According to r²SCAN with HSE06 band edges, a hydrogen interstitial defect in Ca4Nb2O9 (P21/c, monoclinic) (under the most favorable growth conditions for the defect) (remark: further charges may be stable) has a defect formation energy at the valence band maximum (q = +1) of -2.11 eV and a defect formation energy at the valence band maximum (q = -1) of 6.23 eV.
At the r²SCAN with HSE06 band edges level, a hydrogen interstitial defect in Sr3InRhO6 (R-3c, rhombohedral) (under the most favorable growth conditions for the defect) shows a defect formation energy at the valence band maximum (q = +1) of -0.19 eV, a defect formation energy at the valence band maximum (q = 0) of 2.28 eV and a defect formation energy at the valence band maximum (q = -1) of 4.32 eV.